Computed values

We ran DFT-r2SCAN on SnSi9 (I-4) and found that its lowest q = 0 optical phonon frequency ν_opt (minus sign if imaginary) is 131.3 cm-1, its average lattice thermal conductivity at 300 K is 38.02 W m-1 K-1, its phonon thermal conductivity perpendicular to the c-axis at 300 K is 38.18 W m-1 K-1, its lattice thermal conductivity parallel to c (300 K) is 37.70 W m-1 K-1 and its mean phonon thermal conductivity κph at 300 K, excluding phonon-isotope scattering is 40.92 W m-1 K-1.
When Sr₂Pd₃In (#166) is calculated with MS-B86bl, the enthalpy of formation is -0.61 eV atom⁻¹.
When CsRbCdMg₂O₄ (#8) is calculated with DFT-r2SCAN, the electron band mass is 0.36 m_e.
We ran PET-OMat-S (machine-learned potential) on KHf₂N₃ (#164) and found that its atomic volume is 14.0 Å3/atom.
When Y2ZnSi2 (Immm) is calculated with r²SCAN+D3(BJ)-ATM, the DOS within ~0.2 eV of EF is 0.627 states/eV per atom.
When FeCo₅Al₃Si₃ (#44) is calculated with DFT-r2SCAN (remark: doubtful), the atomic volume is 10.8 Å3/atom.
We ran optB88-vdW on HfAg₅ (#123) (remark: without LO-TO splitting) and found that its highest optical phonon frequency at Γ is 156 cm-1.
When zinc-blende GaSb (F-43m) (+2% biaxial strain in the (001) plane) is calculated with DFT-r2SCAN, the average lattice thermal conductivity at 300 K is 33.63 W m-1 K-1, the phonon thermal conductivity perpendicular to the c-axis at 300 K is 33.83 W m-1 K-1, the lattice thermal conductivity parallel to c (300 K) is 33.22 W m-1 K-1 and the mean phonon thermal conductivity κph at 300 K, excluding phonon-isotope scattering is 34.42 W m-1 K-1. Measurements on unstrained GaSb (cubic, F-43m) find a thermal conductivity of 0.35 W/(cm K), or 35 W/(m K) (298 K) and a thermal conductivity of 0.33 W/(cm K), or 33 W/(m K) (300 K). Measurements on unstrained GaSb (zincblende, F-43m) find a thermal conductivity of 0.35 W/(cm K), or 35 W/(m K) (300 K).
When zinc-blende MgSe (#216) ((111) biaxial strain, ε = +0.75%) is calculated with GW (G₀W₀@HSE06), the calculated E_gap is 4.53 eV. When unstrained MgSe (zincblende, F-43m) is measured, the band gap is 4.0 eV.
When AgHSe (#39) ((100) biaxial strain, ε = +3%) is calculated with rVV10, the atomic volume is 21.2 Å3/atom.
We ran DFT-HSE06 on SrO₃ (#41) and found that its density ρ is 3.885 g/cm^3, its average nearest-neighbor distance ⟨dNN⟩ is 1.709 Å, its lattice parameter a is 6.080 Å, its b-axis lattice constant is 6.407 Å, its unit-cell edge length c is 5.952 Å and its average of the 12 shortest interatomic distances from the Sr site is 2.813 Å.
We ran PET-OMAD-S (machine-learned potential) on Mg2Be2SSe3 (P3m1) and found that its Hill shear modulus is 21.25 GPa, its aggregate Young's modulus Y (VRH) is 57.03 GPa, its C11 is 94.05 GPa, its C12 is 40.93 GPa, its C13 is 35.65 GPa and its C33 is 134.4 GPa.
We ran DFT-r2SCAN on Ga₂Al₃P₃As₂ (#160) ((0001) biaxial strain, ε = +0.5%) and found that its atomic volume is 21.5 Å3/atom.
We ran PET-OMAD-S (machine-learned potential) on Sc4TeSe5 (C2) and found that its Hill shear modulus is 28.29 GPa, its aggregate Young's modulus Y (VRH) is 74.08 GPa, its maximum phonon frequency at Γ (simulation cell) is 288.6 cm-1, its ΔH_mix relative to Sc₂Se₃ (R-3c) and Sc₂Te₃ (R-3c) is 11.83 meV atom⁻¹, its polycrystalline Poisson's ratio ν (Hill average) is 0.309 and its aggregate compressional wave velocity VP is 4.637 km/s.
We ran DFT-PBEsol on Mg₂Au₄Se₃S₅ (#1) (remark: doubtful) and found that its mean clamped-ion dielectric constant is 14.85 and its static refractive index n(0) averaged over directions is 3.853.
We ran DFT (LDA) on KTaO3 (Pm-3m) (started as P4mm) (remark: doubtful) and found that its lowest q = 0 optical phonon frequency ν_opt (minus sign if imaginary) is 114.2 cm-1.